We ran HSE06 on MgLaCuAu [No. 160] (remark: doubtful: it includes the strain energy of another functional's geometry) and found that its formation energy per atom is -0.49 eV per atom.
When LaAlSeS [No. 6] is calculated with rSCAN, the formation energy per atom is -1.63 eV per atom.
We ran PBEsol on Sc2MnAuC [No. 123] (at 6 GPa) (remark: not the ground state) and found that its lowest q = 0 optical phonon frequency ν_opt (minus sign if imaginary) is 103.3 cm-1.
We ran rVV10 on SnIn4Se7 [No. 164] and found that its incompressibility is 40 GPa.
We ran HSE06 on BaTaNO2 [No. 99] and found that its volume is 14.2 Å^3/atom.
We ran r2SCAN on KZnSH [No. 166] and found that its density is 2.921 g cm⁻³, its average nearest-neighbor distance is 2.125 Å, its lattice parameter a is 3.906 Å, its length of lattice vector c is 35.51 Å and its average K-site bond length (6 nearest neighbors) is 2.874 Å.
We ran PET-OMat-S (machine-learned potential) on In3GaAlP5 [No. 8] (at 4 GPa) and found that its volume is 22.8 Å^3/atom.
When SO2Cl2 [Fdd2] is calculated with PET-OMat-S+D3(BJ) (machine-learned potential), the volume is 21.8 Å^3/atom.